First-principles data

At the B3LYP-D4/C-PCM level, the fourth transition state in the aqueous cleavage of the In-O bond of In(OH)2(H2O)-OZn(OH)(H2O)2 (a cluster model of an oxide of In, Ga, Zn or Sn, such as IGZO or ITO) by H2O2 (keeping its O-O bond) (3 further explicit waters, etchant at 1 mol/L, a path on which the metal first binds the new group; at this point: In-O breaks) shows an In–O(leaving group) distance of 3.187 Å and a magnitude of the imaginary vibrational frequency of 100 cm⁻¹.